Simulation summary

- wurtzite zinc monoxide (P6₃mc, #186), +4.5% shear strain between [0001] and [1-100]: HSE calculated direct band gap 2.463 eV; vs experiment: unstrained ZnO (P63mc): band gap 3.4 eV (0 K)
- orthorhombic HfLi₂K₂Te₄ (C222, #21): HSE calculated direct band gap 2.442 eV
- rhombohedral ordered GaP₀.₄As₀.₄Sb₀.₂ (R3m, #160), -0.5% biaxial strain in the (10-10) plane: PET-OMAD-S (machine-learned potential) (remark: without LO-TO splitting) maximum zone-center phonon frequency (no LO-TO splitting) 355 1/cm
- Co4Ti3Mn (Im-3m): WC DOS within ~0.2 eV of EF 0.827 states/eV per atom, spin polarization near EF 27.93 %, largest local magnetic moment (spin contribution) 3.076 Bohr magnetons
- rhombohedral ordered Cd₀.₅Zn₀.₅Se (R3m, #160): HSE V/N 26.0 Å³ per atom
- monoclinic CdAg₂GeSe₂Te₂ (C2, #5), +1% uniaxial strain along [010], other dimensions held: HSE calculated band-gap energy 0.71 eV
- hexagonal Co₂NiSiGe (P6̄m2, #187), at 6 GPa: GGA-PBEsol DOS within ~0.2 eV of EF 0.863 states/eV per atom, unscreened plasma energy averaged over polarisation directions 4.170 eV, unscreened plasma energy in the basal plane 4.570 eV, c-axis Drude plasma frequency 3.227 eV, product of resistivity and electron mean free path, averaged over directions 10.79 10⁻¹⁶ Ω m², basal-plane resistivity scaling figure of merit (ρ0λ) 9.387 10⁻¹⁶ Ω m²
- hexagonal ordered PdIn₀.₅Al₀.₅ (P6₃/mmc, #194): r²SCAN ΔHf -0.69 eV atom⁻¹